Calculated properties

Task: estimate the GLLB-SC result for rutile HfO₂ [#136].
Answer: calculated band gap 6.89 eV
When HfO2 (amorphous) is measured, the band gap is 5.7 eV (electron energy loss spectroscopy).